Calculated properties

monoclinic BiSb3O2Se4 (space group Cm) by DFT (r2SCAN) (remark: doubtful: the cell and its end members may not have kept one structure) -> excess enthalpy over a mechanical mixture of Cmc21 Bi2OSe2 and Cmc21 Sb2OSe2 12.78 meV atom⁻¹
monoclinic Bi3SbO2Se4 (space group Cm) by DFT (r2SCAN) (remark: doubtful: the cell and its end members may not have kept one structure) -> excess enthalpy over a mechanical mixture of Cmc21 Bi2OSe2 and Cmc21 Sb2OSe2 -17.55 meV atom⁻¹